Within HSE06, an N dangling bond (backed by two Si) with Se in place of the N near the interface of SiO2 on Si3N4 (6.0 Å into the amorphous Si3N4 from interface 2) (remark: one site in one model; the glass itself may hold the carrier; this method missed its lab check) is found to have a +2/+1 trap level above the valence band edge of amorphous Si3N4 of 0.33 eV and a +1/0 trap level above the valence band edge of amorphous Si3N4 of 0.57 eV.